DFT results

tin(II) selenide, Sb at the Sn position (SbSn) in a sheet, 1 in every 18 substituted / BLYP (remark: doubtful) / WF: 2.81 eV
Pt2Ag, (11-20) film, about 12 Å thick ({110} on the underlying cubic axes) / r2SCAN meta-GGA / WF: 4.87 eV
Ga2Al5P7 in #44, neutral vacancy on the Al sublattice (VAl) (site 3 of 3), 28-atom host supercell / optB86b-vdW (remark: doubtful: the moment doesn't fit the electron count, so bands are partly filled on this k-mesh) / total spin moment ms of the cell: 1.15 μB / highest spin moment of any atom: 0.159 μB
PdTeI2 in #11, two-dimensional crystal, 2-layer-thick film / r²SCAN+D3(BJ) / calculated VBM–CBM gap: 0.18 eV
Mg3RhAg2, (101)-oriented film, ca. 9 Å thick, in the ordered crystal's own setting / MGGAC (remark: doubtful) / average DOS within approximately ±0.2 eV of the Fermi level: 0.331 states/eV per atom
Ti2WCo in P4/mmm, neutral Co vacancy, 32-atom cell / PBEsol+DMFT / largest long-lived d-shell local moment in the paramagnetic state: 0.238 μB / largest instantaneous d-shell magnetic moment: 1.609 μB
VFe4AlSi2 in #166, (11-20)-oriented surface, 7.8 Å thick film / WC (remark: doubtful) / WF: 4.75 eV
Hf3GaN2 in #194, neutral interstitial B (B_i), 48-atom host supercell / r2SCAN meta-GGA / maximum host-atom displacement: 0.290 Å
Pt9Pd2Au in #123 / DFT (PBEsol) / average DOS within approximately ±0.4 eV of the Fermi level: 1.470 states/eV per atom
MnFe in #187, (11-20)-oriented surface, 8.5 Å thick film / DFT (PBEsol) (remark: doubtful) / average DOS within approximately ±0.2 eV of the Fermi level: 1.072 states/eV per atom / spin polarization around the Fermi energy: 0.50 % / highest spin moment of any atom: 2.973 μB
RuRh3Al4 in #47, neutral interstitial O (O_i), supercell size: 32 atoms, reference: pure elements / MACE-MPA-0 (machine-learned potential) / ΔEf: 0.93 eV
zircon-type lutetium orthovanadate in #141, Er at the Lu position (Er_Lu), 1 in every 6 substituted / DFT (PBEsol) / substitution energy: 0.47 eV
V7Rh in #139 / r2SCAN meta-GGA / V/N: 13.2 Å³ per atom
Sr2CaPt7Al2 in C2/m, Ge substituting for Al, 1 in 6 / HSE06 hybrid DFT / average DOS within approximately ±0.4 eV of the Fermi level: 0.281 states/eV per atom
Sr2Ir2InSi in #99, Hf at the Sr position (HfSr) (9-fold site), 1 in every 8 substituted / HSE06 hybrid DFT / average DOS within approximately ±0.4 eV of the Fermi level: 0.409 states/eV per atom
Ba3RuPd4Au4 in #3 / r2SCAN meta-GGA / calculated VBM–CBM gap: 0.00 eV
Cd5S3Te2 in #8, As at the S position (AsS) (site 2 of 3), 1 in every 9 substituted / HISS (remark: doubtful) / calculated widest band gap in the vicinity of the Fermi level: 1.360 eV / highest spin moment of any atom: 0.090 μB; vs experiment: CdS0.6Te0.4 (alloy): optical gap = 1.54 eV (film, direct allowed transition, Tauc plot)
Sc4Sb2PS in #10, neutral Sb-on-S antisite (SbS), 32-atom host supercell / r2SCAN meta-GGA / average DOS within approximately ±0.4 eV of the Fermi level: 0.291 states/eV per atom
TiMo3S5Se3 in #8, In at the Mo position (InMo) (site 3 of 3), 1 in every 6 substituted / HSE06+D3(BJ) / average DOS within approximately ±0.4 eV of the Fermi level: 0.219 states/eV per atom
CrIr5 in #189, (10-10)-oriented surface, 16.2 Å thick film / optB86b-vdW (remark: doubtful: it includes the strain energy of another functional's geometry) / surface formation energy: 3.72 J m-2
Au2ZnAl2 in #59 / HSE06 hybrid DFT / calculated VBM–CBM gap: 0.00 eV
Hf3ZrTiN5 in #160, C at the N position (CN) (site 2 of 5), 1 in every 20 substituted / r2SCAN meta-GGA / unit cell dimension a: 3.182 Å / lattice parameter c: 38.83 Å / avg. dopant–NN distance (6 neighbors): 2.257 Å / change in average atomic volume: 0.362 %
NiCu2Al in #123, In at the Al position (InAl), 1 in every 8 substituted / PET-OMat-S (machine-learned potential) / substitution energy: 1.23 eV
Cu2SiTe3 in #9, (010)-oriented surface, 18.7 Å thick film / HSE06 hybrid DFT / ionisation energy: 5.30 eV
MgMoF6 in #148, In at the Mo position (InMo), 1 in every 4 substituted / TM (remark: doubtful: the average over energy may be far from the value at the Fermi level itself, and can even change the other way) / average DOS within approximately ±0.4 eV of the Fermi level: 0.297 states/eV per atom
Mn4Co3Ni in P4/mmm, (110) surface, 8.0 Å film / r2SCAN meta-GGA / WF: 4.32 eV
Ga2Al5P5As2 in #8 / DFT (PBEsol) / shear modulus (VRH average): 45.31 GPa / Hill-averaged Young's modulus: 114.8 GPa / Hill-averaged Poisson ratio: 0.267 / empirical-model Hv: 6.842 GPa
HfAuIn in #139 / PET-OMat-S (machine-learned potential) / elastic stiffness constant C44: 11.76 GPa / Hill-averaged Poisson ratio: 0.369 / polycrystalline longitudinal elastic wave velocity vl: 2.967 km/s / polycrystalline shear wave velocity: 1.352 km/s / Debye temperature from elastic constants: 161.1 K
double perovskite LiLa2ReO6, (010)-oriented surface, 5.7 Å thick film / r²SCAN+rVV10 / calculated VBM–CBM gap: 1.64 eV
YbPtSb in #216, neutral interstitial N (N_i), supercell size: 24 atoms, reference: pure elements / SG4 (remark: doubtful: it includes the strain energy of another functional's geometry) / ΔEf: 1.35 eV
CsClF2 in #58 / r2SCAN meta-GGA (remark: doubtful: it relaxed to a cell whose proportions differ from the given one's by over 8%) / E_f: -1.84 eV per atom
Cu4Mg2SiGeSe3S5 in #8 / PET-OMAD-S+D3(BJ) (machine-learned potential) / polycrystalline shear wave velocity: 2.335 km/s / Debye temperature from elastic constants: 293.1 K